At the rVV10 level, SbS in P$\bar{3}$m1, no. 164 shows a lattice constant a of 4.051 Å, a lattice constant c of 22.34 Å, a density of 4.828 g/cm³, a mean distance to the nearest neighbour of 2.791 Å and a shortest distance from Sb to another atom of 2.719 Å.
According to PBEsol, Rb$_3$KHg$_2$Pb$_2$ in Pm, no. 6 (remark: without LO-TO splitting) has a highest zone-center phonon of 136 cm-1.
According to rVV10, C$_6$H$_8$O$_4$ in P$\bar{1}$, no. 2 (remark: doubtful) has an electron effective mass of 3.38 m_e.
According to LDA, CsTlSe in P4/nmm, no. 129 has an onset of strong absorption (10 per μm) of 2.208 eV, a reflectance at 589 nm of 30.32 %, a refractive index at 589 nm of 3.399, an extinction coefficient at 589 nm of 0.399, a refractive index at 193 nm of 1.253 and an extinction coefficient at 193 nm of 1.056.
According to PET-OMat-S (machine-learned potential), Au$_{15}$AgSn$_4$ in P4/mmm, no. 123 (in the Pd$_{15}$AgSn$_4$ lattice) has a bulk modulus of 243 GPa.
According to TPSSh, Pb$_2$YNbO$_6$ in C2/m, no. 12 (+2.4% biaxial strain parallel to (001), zero out-of-plane strain) has a calculated band gap of 3.06 eV.
At the LDA level, Ba$_2$CoCuN$_2$ in Pmmm, no. 47 shows a magnetic moment of 0.00 μB/atom.
At the MACE-MPA-0 (machine-learned potential) level, HgMg$_3$S$_2$Te$_2$ in R3m, no. 160 shows a bulk modulus of 42 GPa.